{"compound": "K6Na2MnW6O24·12H2O", "space_group": "R-3m", "method": "r2SCAN+U", "K-projected mean phonon frequency [cm^-1]": 120, "Na-projected mean phonon frequency [cm^-1]": 195, "Mn-projected mean phonon frequency [cm^-1]": 327, "W-projected mean phonon frequency [cm^-1]": 182, "O-projected mean phonon frequency [cm^-1]": 424, "H-projected mean phonon frequency [cm^-1]": 1686}